DFT results

| compound | symmetry | system | theory | remark | result |
|---|---|---|---|---|---|
| BaPtInGe2 | I4mm | - | HISS | - | theoretical energy gap 0.00 eV |
| Ir2SnGe | Pmma | 1 + 1 superlattice | SOGGA | doubtful: it includes the strain energy of another functional's geometry | heat of formation -0.17 eV/atom |
| Na2TiAlTe4 | P-3m1 | 1 + 1 superlattice | GGA-PBEsol | - | D(E) averaged from about 0.4 eV below to about 0.4 eV above EF 0.372 states/eV per atom; spin polarisation in the vicinity of the Fermi level 51.49 %; highest spin moment of any atom 0.667 Bohr magnetons |
| Ag2ScAlO4 | P2/m | 1 + 1 superlattice | r2SCAN meta-GGA | - | me* 0.54 m₀ |
| ZrTiGe2 | Pmma | - | LAK | doubtful | heat of formation -0.42 eV/atom |
| Fe3Pd2Pt2Ni | P4/nmm | 2 + 2 superlattice | GGA-PBEsol | - | bulk modulus K 218 GPa |
| ZnGa2Se2S2 | Cmm2 | 1 + 1 superlattice | HSE06 hybrid DFT | - | heat of formation -0.79 eV/atom |
| Mo2CoNi | Pmm2 | - | PET-OMat-S (machine-learned potential) | - | Hill shear modulus 47.19 GPa; polycrystalline Young's modulus (Hill) 132.9 GPa; νH 0.408; polycrystalline longitudinal elastic wave velocity vl 5.529 km/s; vt (polycrystal) 2.184 km/s; Debye temperature from elastic wave velocities 313.5 K |
| Mg2RuIrZn2 | Amm2 | 1 + 1 superlattice | MGGAC | - | D(E) averaged from about 0.4 eV below to about 0.4 eV above EF 0.381 states/eV per atom; spin polarisation in the vicinity of the Fermi level -20.06 %; highest spin moment of any atom 0.859 Bohr magnetons |
| Lu4Sb2BiAs | R-3m | 1 + 1 superlattice | HSE06 hybrid DFT | - | atomic volume 27.3 Å^3/atom |
| Pd2AuSn | Fm-3m | - | SCAN | - | atomic volume 16.5 Å^3/atom |
| LaPd2SbAs | P4/nmm | - | r2SCAN meta-GGA | - | mass density 8.531 g/cc; avg. NN distance rNN 2.735 Å; lattice parameter a 4.601 Å; unit-cell edge length c 10.08 Å; average distance from As to its 4 nearest neighbors 2.528 Å |
| InGa3PNAs2 | Pmm2 | 1 + 1 superlattice | r2SCAN meta-GGA | - | heat of formation -0.26 eV/atom |
| Co4Ag2AlSn | P4/mmm | 2 + 2 superlattice | GGA-PBEsol | - | mass density 9.389 g/cc; avg. NN distance rNN 2.563 Å; lattice parameter a 4.073 Å; average distance from Al to its 12 nearest neighbors 2.649 Å; average distance from Sn to its 12 nearest neighbors 2.718 Å |
| Yb2PdPtSb2 | P-4m2 | 1 + 1 superlattice | LAK | - | atomic volume 24.7 Å^3/atom |
| ZrTaSiGe3 | Pmm2 | 1 + 1 superlattice | PET-MAD-S 1.6 (machine-learned potential) | - | heat of formation -0.24 eV/atom |